Crystal; Space group; Functional; Result
BeCdTe2; Cm; r²SCAN+rVV10; "hole effective mass along b 0.17 m_e; m_h at 25° to the (001) plane normal 0.62 m_e; m_h* along [10−1] 4.2 m_e"
YLa2Tl3S6; C2/m; r²SCAN+rVV10; "effective mass of holes along c* 0.26 m_e; effective mass of holes in the a direction 0.60 m_e; hole effective mass along b 0.60 m_e"
ScInAs2O8; I-4m2; r2SCAN; "effective hole mass parallel to the ab plane 2.4 m_e; hole effective mass along c 6.2 m_e"
InScSr2Te5; Cmc2_1; r²SCAN+rVV10; "hole effective mass along c 0.67 m_e; effective mass of holes in the a direction 0.85 m_e; hole effective mass along b 1.1 m_e"
Bi2MoO6; Pbca; r2SCAN; "hole effective mass along b 1.7 m_e; hole effective mass along c 2.1 m_e; effective mass of holes in the a direction 6.2 m_e"
YSiF7; P2_1/c; r2SCAN; "hole effective mass along b 9.5 m_e; m_h at 12° to the (001) plane normal 45 m_e"
LiH2I; Cmcm; r²SCAN+rVV10; "hole effective mass along b 1.5 m_e; hole effective mass along c 2.8 m_e; effective mass of holes in the a direction 2.9 m_e"
Sr(OH)Br; C2/m; r2SCAN; "hole effective mass along b 1.4 m_e; effective mass of holes at 5° to the a-axis 2.9 m_e; m_h at 5° to the (001) plane normal 10 m_e"
CrZnAsO6; P4_2nm; r²SCAN+U; "effective hole mass parallel to the ab plane 1.8 m_e; hole effective mass along c 1.3 m_e"
Ce4Si3S12; R3c; r2SCAN; hole effective mass along c 16 m_e
Ba8Al10O41B12; P-1; r2SCAN; "hole effective mass m_h* at 3° from [001] 11 m_e; m* of holes at 2° from the normal to (100) 26 m_e"
La2SiO5; P21/c; r2SCAN; effective mass of holes in the a direction 2.7 m_e
Ge2TeSe; R3m; r²SCAN+rVV10; "effective hole mass parallel to the ab plane 0.32 m_e; hole effective mass along c 0.70 m_e"
Bi2S2ICl; Pmm2; r²SCAN+rVV10; "effective mass of holes in the a direction 0.63 m_e; hole effective mass along b 0.67 m_e; hole effective mass along c 0.89 m_e"
ReCO4N3H6; P-1; r²SCAN+rVV10; "hole mass 22° off [110] 3.8 m_e; m* of holes at 18° from the normal to (100) 5.8 m_e; hole effective mass m_h* at 9° from [001] 11 m_e"
MnSn2(BO3)2; C2/m; r²SCAN+U+rVV10; "effective mass of holes in the a direction 2.4 m_e; hole effective mass along b 4.8 m_e; effective mass of holes along c* 10 m_e"
C22H14 (pentacene); P2_1; r²SCAN+rVV10; "hole effective mass along b 1.2 m_e; effective mass of holes in the a direction 1.7 m_e; hole effective mass along c 24 m_e"
KFr2Br3; P-3m1; r²SCAN+rVV10; "effective hole mass parallel to the ab plane 6.3 m_e; hole effective mass along c 3.5 m_e"
Li5NBr2; Immm; r2SCAN; "effective mass of holes in the a direction 2.7 m_e; hole effective mass along b 29 m_e; hole effective mass along c 38 m_e"
TlRuS2O8; R-3; r2SCAN; effective hole mass parallel to the ab plane 10 m_e
CdPrCsTe3; Cmcm; r²SCAN+rVV10; "effective mass of holes in the a direction 0.22 m_e; hole effective mass along c 1.8 m_e; hole effective mass along b 1.8 m_e"
Gd2Be2GeO7; P-421m; r2SCAN; "effective hole mass parallel to the ab plane 22 m_e; hole effective mass along c 8.4 m_e"
ottemannite ditin trisulfide; -; r²SCAN+rVV10; "effective mass of holes in the a direction 0.53 m_e; hole effective mass along b 0.97 m_e; hole effective mass along c 2.1 m_e"
PaCs2TeI5; I4mm; r²SCAN+rVV10; "effective hole mass parallel to the ab plane 2.0 m_e; hole effective mass along c 0.80 m_e"